Q: What does HSE06+SOC give for p-type carriers in α-zinc molybdenum oxide (remark: The holes are so heavy that they may hop rather than move in bands, which the calculation assumes)?
A: The Seebeck coefficient at 600 K (doping 1e+18 per cm³) is 789 μV/K, the Seebeck coefficient at 600 K (doping 1e+19 per cm³) is 591 μV/K, the Seebeck coefficient at 600 K (doping 1e+20 per cm³) is 392 μV/K and the Seebeck coefficient at 600 K (doping 1e+21 per cm³) is 195 μV/K.

Q: What does r²SCAN+SOC give for FeNbP in Pnma (remark: The undoped crystal's own electrons and holes change the coefficient by 10 μV/K or more up to 10²¹ per cm³ at 300 K, up to 10²¹ at 600 K and up to 10²¹ at 900 K, and the second set's often at heavier doping and lower temperature too. Those values, of which some even have their sign reversed, hang on the overlap, and on giving electrons and holes the same relaxation time. r2SCAN can close a real gap)?
A: The undoped Seebeck coefficient with scattering by density of states (300 K) is -1 μV/K, the undoped Seebeck coefficient with scattering by density of states (600 K) is -2 μV/K and the undoped Seebeck coefficient with scattering by density of states (900 K) is 0 μV/K.